Simulation summary

* GaSb (space group F-43m) doped with Ge to 1.1×10²¹ cm⁻³ (6.25% substitution of Ga), neutral dopants in a periodic supercell, lattice constants fixed at the undoped r2SCAN+rVV10 values, without SOC: r²SCAN (remark: not checked against measurements) spectral weight of the unfolded band at the Fermi surface 56 %, Ge band character at E$_{F}$ 14 %, pre-doping band weight on the replaced atom at E$_{F}$ 2.9 %
* 2H-phase WS$_{2}$ (P63/mmc) with 1% N-for-S substitution (dopant concentration 3.7×10²⁰ cm⁻³), layered bulk, periodic dopants (q = 0), undoped r2SCAN+rVV10 cell, w/o SOC: r²SCAN on r²SCAN+rVV10 geometries (remark: not checked against measurements) spectral weight of the unfolded band at the Fermi surface 55 %, N band character at E$_{F}$ 8.8 %, pre-doping band weight on the replaced atom at E$_{F}$ 0.3 %